With DFT-r2SCAN, we obtain for Li2RbBrCl2 in Immm, orthorhombic a conduction-band effective mass of 0.41 m_0.